At the HSE06 level, Re_W–H_ad defect pair in a free-standing trigonal-prismatic (2H) WSe2 monolayer (remark: the same atoms are lower as another defect; such values missed their lab check) shows an acceptor ionization energy (-1/0) of 2.21 eV, a (-1/0) CTL below the CBM of -0.14 eV and a position of the 0/-1 defect transition level relative to E_vac of -3.26 eV. At the r2SCAN level, an In atom (bonded to 5 O; 2.71 Å from the defect) at interstitial H (charge +1; as a hydroxyl; nearest metals Zn at 2.3 Å, In at 2.7 Å, Zn at 2.7 Å, Zn at 2.8 Å and In at 2.8 Å) in amorphous In-Zn-O with In:Zn = 1:3 (remark: such values missed their lab check, which had only other elements; a learned potential made the glass) shows a ¹¹⁵In quadrupolar coupling constant C_Q of 237 MHz and a η (EFG) of 0.33.